First-principles data

Compound & Symmetry & System & Method & Result \\
\hline
hexagonal cobalt tin phosphide Co$_4$SnP & P$\bar{6}$m2, No. 187 & at 16 GPa & DFT-PBE & change in volume -7.226 % \\
cubic TeSe & F$\bar{4}$3m, No. 216 & - & DFT-PBEsol & density 4.741 g/cm³; mean distance to the nearest neighbour 2.864 Å; lattice constant a 6.614 Å; shortest distance from Te to another atom 2.864 Å \\
TiMo3C4 & C2/m & -1% biaxial strain in the (001) plane & DFT-PBE & calculated band gap 0.00 eV \\
cubic SnSiO$_4$ & F$\bar{4}$3m, No. 216 & - & DFT-PBE & bulk modulus 104 GPa \\